Simulation summary

With DFT (PBEsol), we obtain for silver interfacial diffusion at the coincidence-lattice interface of Cu(111) against Al-terminated Al₂O₃(0001) in its α phase (matched at 13:4 surface cells, rotated by 13.9°, Al2O3 strained by -4.2% and -4.2%) (remark: the same calculation in r2SCAN missed its lab check; an idealized interface; metastable, as the host can rebuild around the defect; the cell's two interfaces act on each other across the thin layer) a barrier to silver migration by an interstitial or interstitialcy mechanism along [1̄01] of 1.44 eV and a barrier to silver migration by an interstitial or interstitialcy mechanism along [12̄1] of 1.44 eV.